First-principles data

ScTiO [P4/nmm], (110) surface plane, 6.6 Å film / DFT (PBEsol) / work function: 3.16 eV
WSi₂C₃ [Imm2], (100) surface plane, 9.1 Å film / HSE06 hybrid DFT / work function: 4.77 eV
RuB [I4₁md], (110) surface plane, 5.0 Å film / r2SCAN meta-GGA / work function: 4.64 eV
Ti₂CrAg [P4/mmm], (110) surface plane, 6.4 Å film / r2SCAN meta-GGA / work function: 4.28 eV
PtNb2Se6 [C2/m], sheet, 1 layer / BEEF-vdW / work function: 5.36 eV
Ag₂Te₂Se [C2/m], (100) surface plane, 6.9 Å film / mBEEF / work function: 4.74 eV
Ir2CoPt [P4mm], (110) surface, 7.6 Å film / r2SCAN meta-GGA (remark: doubtful) / work function: 5.33 eV
FePt₂Ni₆ [C2/m], (100) surface plane, 7.7 Å film / DFT (PBEsol) / work function: 4.82 eV
Y₃CuAl₅ [P-62m], (10-10) surface plane, 6.0 Å film / HSE06 hybrid DFT / work function: 3.40 eV
NbNi₄P₂ [P4₂/mnm], (001) surface plane, 7.0 Å film / SOGGA / work function: 4.73 eV
Co₂AgCu [I4/mmm], (100) surface plane, 3.6 Å film / r2SCAN meta-GGA / work function: 4.42 eV
ordered Hf₀.₂Ti₀.₈C [I4/m], (001) surface plane, 8.7 Å film / HSE06 hybrid DFT (remark: doubtful) / work function: 4.31 eV